{"formula": "Hg5Se3Te2", "sg": "R3m", "xc": "PET-OMAD-S (machine-learned potential)", "B0 [GPa]": 45}
{"formula": "Rb₂CdFCl₃", "sg": "Immm", "xc": "HSE06", "B0 [GPa]": 25}
{"formula": "RbKNaRhH₆", "sg": "P3m1", "xc": "MACE-MPA-0 (machine-learned potential)", "B0 [GPa]": 17}
{"formula": "yttrium silver lead sulfide (YAgPb₂S₄)", "sg": "P2/m", "xc": "PET-OMat-S (machine-learned potential)", "B0 [GPa]": 58}
{"formula": "Ti4Ir3RhSb4", "sg": "P-43m", "xc": "r2SCAN", "B0 [GPa]": 168}
{"formula": "potassium silver chloride (K₃AgCl₄)", "sg": "Cmmm", "xc": "MACE-MPA-0 (machine-learned potential)", "remark": "doubtful: it relaxed to a cell whose proportions differ from the given one's by over 8%", "B0 [GPa]": 14}
{"formula": "W-Ir-Cu-Al compound WIrCuAl₃", "sg": "P2/m", "xc": "SevenNet-0 (machine-learned potential)", "remark": "doubtful: it relaxed to a cell whose proportions differ from the given one's by over 8%", "B0 [GPa]": 131}
{"formula": "lutetium iron zinc oxide (Lu₂FeZnO₆)", "sg": "R3̄", "xc": "MACE-MPA-0 (machine-learned potential)", "B0 [GPa]": 113}